## C1 Cl3 F3 Ge1 in C2/m
r²SCAN+D3(BJ) results
remark: doubtful
mean electron mass: 2.37 electron masses

## Bi1 Ga1 S2 in R$\bar{3}$m
GGA-PBEsol results
energy of formation: -0.36 eV per atom

## TiMnSb in P4/nmm, +3.38% shear strain between [001] and [100]
LDA (VWN) results
density of states within about 0.2 eV of the Fermi level: 0.546 states/eV per atom

## Al8 Sn1 in I4/mmm
PET-MAD-S 1.6 (machine-learned potential) results
volume: 17.1 Å³ per atom